Relaxed structures from a DFT study of atomic Si adsorbed on Si-terminated NbSi2(10-12) precovered with 9.8 C per nm²

They can include metastable forms and reference structures, such as a clean host or a free molecule. Learned potentials proposed many of the starting structures, and made any amorphous part.

A slab (C15Nb27Si61), relaxed in rev-vdW-DF2 with the first 45 atoms held:
103
Lattice="14.3393 0 0 -4.658 10.7008 0 0 0 22.5" pbc="T T F"
Si 10.837 1.617 6
Si 6.56 2.243 6.037
Si -0.275 5.184 6
Si 9.787 5.81 6.037
Si 2.952 8.751 6
Si -1.325 9.377 6.037
Si 13.782 0.504 6.487
Si 2.67 4.071 6.487
Si 5.897 7.638 6.487
Nb 8.364 0.541 6.881
Si 4.105 1.081 6.863
Nb 11.592 4.108 6.881
Si 7.332 4.648 6.863
Nb 0.479 7.674 6.881
Si 10.559 8.215 6.863
Nb 0.284 2.986 7.313
Nb 3.511 6.553 7.313
Nb 6.738 10.12 7.313
Nb 1.702 0.082 7.744
Nb 4.929 3.648 7.744
Nb 8.156 7.215 7.744
Si 9.119 3.031 7.763
Si -1.993 6.598 7.763
Si 1.234 10.165 7.763
Si 12.238 1.901 8.138
Si 1.126 5.468 8.138
Si 4.353 9.035 8.138
Si 6.803 2.023 8.588
Si 2.526 2.649 8.626
Si 10.03 5.59 8.588
Si 5.753 6.216 8.626
Si -1.082 9.157 8.588
Si 8.981 9.783 8.626
Si 9.748 0.911 9.076
Si -1.364 4.478 9.076
Si 1.863 8.045 9.076
Nb 4.331 0.947 9.47
Si 0.071 1.487 9.451
Nb 7.558 4.514 9.47
Si 3.298 5.054 9.451
Nb 10.785 8.081 9.47
Si 6.525 8.621 9.451
Nb 10.589 3.393 9.901
Nb -0.523 6.96 9.901
Nb 2.704 10.526 9.901
Si 5.083 3.484 10.299
Si -2.799 10.59 10.285
Nb 12.014 0.485 10.406
Nb 0.886 4.083 10.366
Si 8.339 6.97 10.369
Nb 4.141 7.644 10.352
Si 0.345 9.429 10.621
Si 8.201 2.293 10.668
Si 11.409 5.829 10.707
Si 5.001 10.17 11.13
Si 2.778 2.528 11.248
Si 12.898 2.994 11.209
Si 1.716 6.598 11.231
Si 9.297 9.612 11.218
Si 6.036 6.043 11.282
Si -2.02 8.448 11.339
Si 8.992 4.811 11.716
Si 5.518 1.176 11.839
Si -0.778 5.489 11.805
Si 2.469 8.959 11.932
Nb 0.483 1.362 12.048
Si 10.362 1.809 12.042
Nb 6.889 8.468 12.09
Nb 3.695 5.037 12.243
Nb 9.986 7.382 12.432
Nb 6.488 3.625 12.505
Nb -1.389 10.689 12.498
Nb 7.82 0.816 12.727
Nb 0.094 8.1 12.942
C 2.367 1.824 13.022
Nb 11.375 4.449 12.971
Si 12.532 0.883 13.156
C -1.196 2.75 13.199
C -2.32 8.543 13.201
Si 4.559 8.096 13.332
C 0.557 10.4 13.267
C 4.765 3.585 13.514
C 8.272 4.431 13.522
Si -3.835 9.791 13.501
Si 0.113 4.124 13.554
C -1.002 5.636 13.628
C 3.341 9.494 13.582
C 8.21 7.67 13.664
C 9.703 1.619 13.774
C 3.887 6.493 13.768
Si 3.063 3.169 14.025
C 5.98 9.242 14.014
C 1.835 4.526 14.165
Si -2.195 6.897 14.236
Si 8.763 6.046 14.342
C 10.571 6.053 14.272
Si 8.318 2.732 14.354
Si 2.224 6.33 14.409
Si 7.748 9.291 14.528
Si 1.731 9.609 14.533
Si 4.807 10.594 14.522
C 1.172 7.816 14.67
Si 7.613 0.788 15.705

A slab (C15Nb27Si61), relaxed in rev-vdW-DF2 with the first 45 atoms held:
103
Lattice="14.3393 0 0 -4.658 10.7008 0 0 0 22.5" pbc="T T F"
Si 10.837 1.617 6
Si 6.56 2.243 6.037
Si -0.275 5.184 6
Si 9.787 5.81 6.037
Si 2.952 8.751 6
Si -1.325 9.377 6.037
Si 13.782 0.504 6.487
Si 2.67 4.071 6.487
Si 5.897 7.638 6.487
Nb 8.364 0.541 6.881
Si 4.105 1.081 6.863
Nb 11.592 4.108 6.881
Si 7.332 4.648 6.863
Nb 0.479 7.674 6.881
Si 10.559 8.215 6.863
Nb 0.284 2.986 7.313
Nb 3.511 6.553 7.313
Nb 6.738 10.12 7.313
Nb 1.702 0.082 7.744
Nb 4.929 3.648 7.744
Nb 8.156 7.215 7.744
Si 9.119 3.031 7.763
Si -1.993 6.598 7.763
Si 1.234 10.165 7.763
Si 12.238 1.901 8.138
Si 1.126 5.468 8.138
Si 4.353 9.035 8.138
Si 6.803 2.023 8.588
Si 2.526 2.649 8.626
Si 10.03 5.59 8.588
Si 5.753 6.216 8.626
Si -1.082 9.157 8.588
Si 8.981 9.783 8.626
Si 9.748 0.911 9.076
Si -1.364 4.478 9.076
Si 1.863 8.045 9.076
Nb 4.331 0.947 9.47
Si 0.071 1.487 9.451
Nb 7.558 4.514 9.47
Si 3.298 5.054 9.451
Nb 10.785 8.081 9.47
Si 6.525 8.621 9.451
Nb 10.589 3.393 9.901
Nb -0.523 6.96 9.901
Nb 2.704 10.526 9.901
Si 5.079 3.453 10.314
Si 8.351 6.971 10.323
Nb 4.136 7.607 10.305
Si -2.804 10.606 10.323
Nb 12.013 0.504 10.361
Nb 0.887 4.096 10.369
Si 0.342 9.412 10.632
Si 8.213 2.268 10.696
Si 11.396 5.832 10.682
Si 4.994 10.164 11.117
Si 6.02 5.981 11.222
Si 1.713 6.58 11.213
Si 9.287 9.559 11.188
Si 2.709 2.477 11.28
Si 12.91 2.997 11.259
Si -2.015 8.447 11.353
Si 8.996 4.787 11.692
Si 5.592 1.181 11.815
Si -0.797 5.516 11.8
Si 2.53 8.908 11.947
Si 10.32 1.766 12.11
Nb 6.92 8.42 12.119
Nb 0.365 1.267 12.181
Nb 3.668 5.023 12.252
Nb 6.5 3.648 12.527
Nb 9.911 7.316 12.454
Nb -1.346 10.67 12.532
Nb 7.832 0.699 12.733
Si 12.266 0.196 12.976
Nb 11.384 4.498 13.024
Si 4.621 7.841 13.034
Nb 0.133 8.085 12.952
C 2.337 1.774 13.059
C -0.981 2.928 13.244
C -2.277 8.603 13.226
C 0.676 10.413 13.265
C 8.01 7.219 13.375
C 4.75 3.533 13.488
C 8.293 4.327 13.494
Si -3.91 9.699 13.468
Si 0.2 4.315 13.558
C -0.959 5.783 13.637
C 3.496 9.327 13.594
C 6.331 9.762 13.641
C 10.659 2.631 13.823
C 3.976 6.39 13.823
Si 3.051 3.138 14.032
Si 8.821 2.638 14.143
C 1.901 4.558 14.186
C 10.55 6.121 14.265
Si -2.212 6.971 14.259
Si 8.738 5.905 14.41
Si 2.324 6.337 14.47
Si 1.868 9.606 14.525
Si 4.829 10.244 14.533
Si 12.306 2.068 14.591
C 1.254 7.828 14.659
Si 7.983 0.96 15.654

A slab (C15Nb27Si61), relaxed in rev-vdW-DF2 with the first 45 atoms held:
103
Lattice="14.3393 0 0 -4.658 10.7008 0 0 0 22.5" pbc="T T F"
Si 10.837 1.617 6
Si 6.56 2.243 6.037
Si -0.275 5.184 6
Si 9.787 5.81 6.037
Si 2.952 8.751 6
Si -1.325 9.377 6.037
Si 13.782 0.504 6.487
Si 2.67 4.071 6.487
Si 5.897 7.638 6.487
Nb 8.364 0.541 6.881
Si 4.105 1.081 6.863
Nb 11.592 4.108 6.881
Si 7.332 4.648 6.863
Nb 0.479 7.674 6.881
Si 10.559 8.215 6.863
Nb 0.284 2.986 7.313
Nb 3.511 6.553 7.313
Nb 6.738 10.12 7.313
Nb 1.702 0.082 7.744
Nb 4.929 3.648 7.744
Nb 8.156 7.215 7.744
Si 9.119 3.031 7.763
Si -1.993 6.598 7.763
Si 1.234 10.165 7.763
Si 12.238 1.901 8.138
Si 1.126 5.468 8.138
Si 4.353 9.035 8.138
Si 6.803 2.023 8.588
Si 2.526 2.649 8.626
Si 10.03 5.59 8.588
Si 5.753 6.216 8.626
Si -1.082 9.157 8.588
Si 8.981 9.783 8.626
Si 9.748 0.911 9.076
Si -1.364 4.478 9.076
Si 1.863 8.045 9.076
Nb 4.331 0.947 9.47
Si 0.071 1.487 9.451
Nb 7.558 4.514 9.47
Si 3.298 5.054 9.451
Nb 10.785 8.081 9.47
Si 6.525 8.621 9.451
Nb 10.589 3.393 9.901
Nb -0.523 6.96 9.901
Nb 2.704 10.526 9.901
Si 5.123 3.44 10.243
Si 8.348 6.978 10.326
Nb 4.126 7.587 10.299
Nb 12.022 0.523 10.376
Nb 0.882 4.051 10.38
Si -2.791 10.612 10.355
Si 0.343 9.427 10.632
Si 11.389 5.842 10.696
Si 8.165 2.285 10.765
Si 4.994 10.158 11.135
Si 2.774 2.407 11.206
Si 12.856 3.024 11.241
Si 5.992 5.969 11.207
Si 1.717 6.557 11.247
Si 9.296 9.606 11.236
Si -2.028 8.494 11.402
Si 8.956 4.809 11.709
Si 5.503 1.3 11.842
Si -0.793 5.531 11.812
Si 2.513 8.891 11.941
Nb 0.314 1.361 12.09
Si 10.308 1.719 12.112
Nb 6.9 8.4 12.117
Nb 3.58 4.843 12.192
Nb 6.389 3.682 12.487
Nb 9.868 7.346 12.463
Nb 3.354 0.08 12.583
Nb 7.729 0.64 12.748
C 4.075 2.63 12.822
Nb 0.123 8.116 12.94
Si 12.429 0.139 13.024
Nb 11.346 4.526 13.019
Si 4.6 7.694 13.027
C -1.114 2.966 13.224
C 0.794 10.363 13.224
C -2.279 8.675 13.277
C 8.001 7.267 13.403
C 8.184 4.317 13.477
Si 0.08 4.309 13.594
C 3.517 9.217 13.599
C 6.364 9.822 13.583
C -1.026 5.808 13.652
C 1.75 1.011 13.819
C 10.574 2.621 13.792
C 4.001 6.16 13.77
Si 2.573 2.647 13.946
Si -3.711 10.043 13.981
Si 8.73 2.616 14.09
C 1.817 4.335 14.157
Si -2.276 7.022 14.24
C 10.508 6.136 14.279
Si 8.7 5.901 14.368
Si 2.329 6.12 14.423
Si 1.919 9.457 14.547
Si 4.839 10.222 14.453
Si 12.222 2.09 14.574
C 1.294 7.667 14.594
Si 8 0.873 15.643

A slab (C15Nb27Si60), relaxed in rev-vdW-DF2 with the first 45 atoms held:
102
Lattice="14.3393 0 0 -4.658 10.7008 0 0 0 22.5" pbc="T T F"
Si 10.837 1.617 6
Si 6.56 2.243 6.037
Si -0.275 5.184 6
Si 9.787 5.81 6.037
Si 2.952 8.751 6
Si -1.325 9.377 6.037
Si 13.782 0.504 6.487
Si 2.67 4.071 6.487
Si 5.897 7.638 6.487
Nb 8.364 0.541 6.881
Si 4.105 1.081 6.863
Nb 11.592 4.108 6.881
Si 7.332 4.648 6.863
Nb 0.479 7.674 6.881
Si 10.559 8.215 6.863
Nb 0.284 2.986 7.313
Nb 3.511 6.553 7.313
Nb 6.738 10.12 7.313
Nb 1.702 0.082 7.744
Nb 4.929 3.648 7.744
Nb 8.156 7.215 7.744
Si 9.119 3.031 7.763
Si -1.993 6.598 7.763
Si 1.234 10.165 7.763
Si 12.238 1.901 8.138
Si 1.126 5.468 8.138
Si 4.353 9.035 8.138
Si 6.803 2.023 8.588
Si 2.526 2.649 8.626
Si 10.03 5.59 8.588
Si 5.753 6.216 8.626
Si -1.082 9.157 8.588
Si 8.981 9.783 8.626
Si 9.748 0.911 9.076
Si -1.364 4.478 9.076
Si 1.863 8.045 9.076
Nb 4.331 0.947 9.47
Si 0.071 1.487 9.451
Nb 7.558 4.514 9.47
Si 3.298 5.054 9.451
Nb 10.785 8.081 9.47
Si 6.525 8.621 9.451
Nb 10.589 3.393 9.901
Nb -0.523 6.96 9.901
Nb 2.704 10.526 9.901
Si 5.127 3.441 10.25
Si 8.36 6.987 10.326
Nb 4.132 7.605 10.325
Nb 12.023 0.517 10.369
Nb 0.883 4.043 10.372
Si -2.781 10.619 10.354
Si 0.343 9.423 10.65
Si 11.388 5.853 10.692
Si 8.16 2.293 10.768
Si 2.772 2.4 11.197
Si 12.857 3.015 11.241
Si 5.974 5.968 11.195
Si 1.72 6.531 11.239
Si 9.3 9.609 11.221
Si 4.997 10.169 11.184
Si -2.035 8.505 11.388
Si 8.997 4.857 11.645
Si 5.507 1.389 11.802
Si -0.801 5.499 11.783
Si 2.489 8.896 11.944
Nb 0.318 1.345 12.088
Si 10.335 1.723 12.084
Nb 6.892 8.383 12.108
Nb 3.589 4.837 12.191
Nb 6.388 3.721 12.488
Nb 9.888 7.378 12.476
Nb 3.386 0.065 12.595
Nb 7.701 0.658 12.78
C 4.086 2.62 12.817
Nb 0.094 8.019 12.899
Si 12.435 0.114 13.024
Nb 11.357 4.553 13.016
Si 4.594 7.739 13.118
C -1.093 2.943 13.216
C -2.275 8.651 13.261
C 8.265 4.374 13.383
C 8.01 7.31 13.427
C 6.238 9.872 13.413
C 0.716 10.262 13.403
Si 0.095 4.289 13.564
C -1.028 5.787 13.619
C 3.487 9.261 13.65
C 1.755 0.968 13.816
C 10.613 2.641 13.765
C 3.999 6.161 13.783
Si 2.578 2.595 13.925
Si 8.775 2.645 13.881
Si -3.683 9.994 13.976
C 1.826 4.267 14.146
C 10.524 6.153 14.273
Si -2.245 7.018 14.282
Si 8.716 5.924 14.361
Si 1.819 9.155 14.432
Si 12.234 2.059 14.546
Si 2.335 6.017 14.451
Si 4.835 10.37 14.507
C 1.204 7.458 14.616
